{"formula": "Mg2Zn2Br3Cl5", "sg": "P1, No. 1", "xc": "PBE+D3(BJ)", "mixing energy relative to MgZnCl4 and MgZnBr4 in the C2/m structure [meV per atom]": 7.809}